Ge(110), with one H on each top Ge atom, after adsorbing 2.9 HCl per nm², reaction HCl(g) → HCl(surface, split or whole), 1.36 nm² cell by HSE06//r2SCAN+rVV10 (remark: r2SCAN+rVV10 missed its lab check on metals; a rebuilt layer, which a real surface needn't reach) -> mean differential reaction energy over the range from zero to this coverage -0.07 eV, coverage-averaged reaction energy, 2.2 nm⁻² → this coverage 0.16 eV
H-terminated 4H-SiC(0001) (one H per top Si) with 9.2 H per nm² replaced by Cl, reaction H(surface) + 1/2 Cl2(g) → Cl(surface) + 1/2 H2(g), surface area of 0.98 nm² per cell by RPBE//r2SCAN+rVV10 (remark: r2SCAN+rVV10 missed its lab check on metals; a rebuilt layer, which a real surface needn't reach; on the hexagonally stacked one of this polytype's two terraces) -> mean differential reaction energy over the range from zero to this coverage -1.14 eV
O/Rh(111) with 8.0 O atoms nm⁻² adsorbed on the originally clean surface, reaction H2O(g) → O(surface) + H2(g), surface area of 0.75 nm² per cell by RPBE//r2SCAN+rVV10 (remark: r2SCAN+rVV10 missed its lab check; r2SCAN+rVV10's magnetism here may be an artefact) -> mean differential reaction energy over the range from zero to this coverage 0.98 eV
initially adsorbate-free CoSi2(111) with an outermost Si-Co-Si trilayer, bearing 12.8 adsorbed N atoms per nm², reaction 1/2 N2(g) → N(surface), surface area of 1.10 nm² per cell by r2SCAN+rVV10 (remark: not checked against measurements; a rebuilt layer, which a real surface needn't reach) -> mean differential reaction energy over the range from zero to this coverage -1.44 eV, coverage-averaged reaction energy, 8.2 nm⁻² → this coverage -2.00 eV